We ran r2SCAN on YRuP [Pnma] and found that its ΔHf is -1.13 eV atom⁻¹.
We ran r²SCAN+U on HgNi₂F₆ [P-31m] and found that its spacing between the uppermost valence band and the next one of like spin is 0.03 eV.
We ran r²SCAN+rVV10 shifted to the HSE06 gap on RbTl₂TmCl₆ [R-3] (remark: 4f levels left out) and found that its optical absorption edge at 1 μm⁻¹ (direct transitions only) is 5.26 eV, its calculated absorption threshold measured from the band-gap energy is 0.18 eV, its optical absorption edge at 10 μm⁻¹ (direct transitions only) is 5.52 eV, its α at 589 nm (direct transitions only) is 0.00 per μm and its ideal solar cell efficiency for a 0.5 μm thick absorber with direct absorption only is 0.0 %.
When Dy3CuSiSe7 [P63] is calculated with r2SCAN (remark: 4f levels left out), the E_hull is 0.0 meV/atom and the density ρ is 6.82 g/cm3. In the lab, it shows a density of 6.689 g/cm³ (hexagonal, calculated from X-ray cell).